Simulation summary

the reaction CHNH2* → NH2* + CH* on Mo(321) by harmonic transition-state theory on rev-vdW-DF2 (remark: this method missed its lab check on barriers) -> log10 k_f(200 °C) in s⁻¹ 7.8, log10 k_f(300 °C) in s⁻¹ 8.8, log10 k_f(400 °C) in s⁻¹ 9.5, log10 of the reverse rate constant in s⁻¹ at 300 °C, per site at unit coverages -7.0
reaction Ru(CH2CHCHCH2)(PhEt)* → Ru(CH2CHCHCH)(PhEt)* + H* on Ru(0001), PhEt: ethylbenzene by harmonic transition-state theory on rev-vdW-DF2 (remark: this method missed its lab check on barriers) -> log10 k_f(200 °C) in s⁻¹ 9.6, log10 k_f(300 °C) in s⁻¹ 10.1, log10 k_f(400 °C) in s⁻¹ 10.5, log10 of the reverse rate constant in s⁻¹ at 300 °C, per site at unit coverages 1.7, log10 of the reaction probability per gas-surface collision at 300 °C 0.0